{"formula": "θ-Al2O3", "sg": "C2/m, monoclinic", "case": "(Va_Al–H_i) defect complex, charge 0, spin 1, on the Al site with 4 O at a mean 1.77 Å, about C1 symmetry, nucleus: H with 1 O at 0.97 Å, part of the defect, 6.21 Å from the atom with the most spin", "xc": "PBEsol on HSE06 geometries", "A_iso(¹H) [MHz]": 0.01, "T(¹H) (A∥ = A_iso + 2T) [MHz]": 1.45, "atomic spin population (Voronoi partitioning) [electrons]": 0.002}